First-principles data

tetragonal Sc₂Ni₄AlSi₃ [P4̄m2] | r2SCAN | average Bader volume of Sc: 10.9 Å3 | average Bader volume of Ni: 16.2 Å3 | average Bader volume of Al: 6.3 Å3 | average Bader volume of Si: 15.3 Å3
triclinic AuTeCl₇ [P1̄] | r2SCAN+rVV10 | calculated E_g (direct): 1.95 eV | calculated band gap with SOC: 1.66 eV